DFT results

r²SCAN+rVV10 predicts that perovskite LaScO3 (stress-free, space group Pnma) (remark: not checked against measurements) has a shortest pseudocubic lattice constant of 4.036 Å, a middle pseudocubic lattice constant of 4.045 Å, a longest pseudocubic lattice constant of 4.045 Å, a V_cell/Z of 66.01 Å^3 and a maximum displacement from an ideal lattice site of 0.58 Å.